{"formula": "orthorhombic BaAu2SnTe4", "sg": "I222, no. 23", "xc": "r2SCAN meta-GGA", "remark": "without LO-TO splitting", "ω_max(Γ) [1/cm]": 184}
{"formula": "In2Al4P3Sb3", "sg": "P3m1", "case": "-1% biaxial strain in the (11-20) plane", "xc": "DFT (PBEsol)", "remark": "without LO-TO splitting", "ω_max(Γ) [1/cm]": 438}
{"formula": "HfZrTi2S8", "sg": "P3m1", "case": "-2% uniaxial strain along [11-20]", "xc": "MACE-MPA-0+D3(BJ) (machine-learned potential)", "E_strain [meV atom⁻¹]": 3.728, "uniaxial stress σ (positive in tension) [GPa]": -2.959}
{"formula": "rhombohedral CoPt2NiSi2", "sg": "R3m, no. 160", "case": "+0.75% (0001) biaxial strain", "xc": "DFT (PBEsol)", "density of electronic states g(E) within roughly 0.2 eV on either side of the Fermi level [states/eV per atom]": 0.333, "E_strain [meV atom⁻¹]": 1.154, "mean in-plane stress σ_∥ (positive = tensile) [GPa]": 1.673}